First-principles data

According to PBEsol, GaAlAs2 (P3m1) has a volume of 22.7 Å³ per atom.

According to LAK, GaYN2 (P4/mmm) (remark: doubtful: the average over energy may be far from the value at the Fermi level itself, and can even change the other way) has a density of states within about 0.2 eV of the Fermi level of 0.079 states/eV per atom.